Calculated properties

At the HSE06 level, Ga2Ti2O7 in P21/c shows a computed Eg^dir of 5.07 eV.
At the RPBE level, hexagonal Pd2Ge in P-62m (compare: elements) shows a RPBE equilibrium volume of 15.81 Å3/atom and an energy of formation E_f at the RPBE level of -0.512 eV per atom.
At the r2SCAN+rVV10 level, La2BiTe (1 0 0) in I41/amd shows a specific surface energy of 0.62 J/m².
According to r²SCAN, G-phase Ti6Ni7Al16 has a modulus of rigidity of 104 GPa and a modulus of elasticity of 251 GPa.
According to HSE06, Ca2NdTaO6 in Pc (remark: 4f levels left out) has a computed band gap Eg of 5.97 eV.
At the r²SCAN level, Bi8TaSb7O32 in P-1 shows a computed band gap Eg of 3.29 eV.
At the r2SCAN+U level, NaAlW2O8 in P2/c shows a bulk elastic modulus of 108 GPa.
According to r²SCAN, Cr in Pm-3n has a total magnetic moment per atom of 0.00 μB/atom.
At the r²SCAN level, the (10-10) surface of NdNi3Ga2 in P-62m (remark: on (10−10), S next to Nd, H to Ni) shows a r2SCAN activation energy for dissociation of adsorbed H2S of 0.11 eV and a H2S dissociation TS energy (r2SCAN) of -0.613 eV.
According to r²SCAN, Li3MnGa4 in I4/mmm has a calculated density of 5.07 g/cm^3, a signed distance to the hull of all other phases (positive above) of 77 meV/atom, a cohesive energy of 2.68 eV per atom and a total density of states (TDOS) at EF of 0.29 per eV per atom.
According to PBEsol, FeNiSi in Pnma has a formation energy per atom of -0.48 eV per atom.
According to r²SCAN, the (103) surface of LaRhS3 in Pnma has a specific surface energy of 0.95 J/m².
According to r²SCAN, Sn2OF5 (0 0 1) in C2/m has a specific surface energy of 0.29 J/m².
At the r²SCAN level, Hf2MoTl (1 1 0) in Fm-3m (slab: large) shows a H adsorption energy (r2SCAN) of -1.16 eV, a N adsorption energy (r2SCAN) of -2.69 eV and an E_ads(H) − E_ads(N) (r2SCAN) of 1.54 eV.
According to r²SCAN, BiSe2 in P21/c (spin polarization neglected) has a formation energy per atom of -0.29 eV per atom.
At the RPBE level, the (110) surface of Fe5Co3 in Im-3m shows a specific surface energy of 2.19 J/m².
At the r²SCAN level, β-LiGaO2 shows a formation energy per atom of -2.22 eV per atom.
According to derived from HSE06, and from the study of self-trapping (r2SCAN, with the carrier's self-interaction removed), with any spin-orbit correction, MgZrO3 in R-3 has a computed self-trapped electron level above the VBM (any SOC correction included in the gap) of 4.28 eV.
According to PBE0, LaAg(CO3)2 in Pmc21 has a total magnetic moment per atom of 0.00 μB/atom.
According to r²SCAN, MgZnS2 in P-4m2 has a bulk elastic modulus of 68 GPa.
At the r²SCAN level, Fe2Ni5Ga in Cmmm shows a signed spin polarisation of the current (majority +, minority −) of 78 %, a smallest principal plasma frequency of 5.05 eV, an ωp (maximum over directions) of 5.15 eV, a resistivity–mean free path product of 11.1 10⁻¹⁶ Ω m², a ρ0λ along the optimal transport axis of 9.8 10⁻¹⁶ Ω m² and a highest ρλ among the transport axes of 12.2 10⁻¹⁶ Ω m².
At the r²SCAN level, CuPt5Se8 (1 1 1) in F-43m (another termination) shows a specific surface energy of 0.57 J/m².
At the r2SCAN+D4 level, Bi2SeS2 in R3m shows a total magnetic moment per atom of 0.00 μB/atom.
At the HSE06 level, Ca2VO3 in P-3m1 shows a cell volume per atom of 12.3 Å3/atom.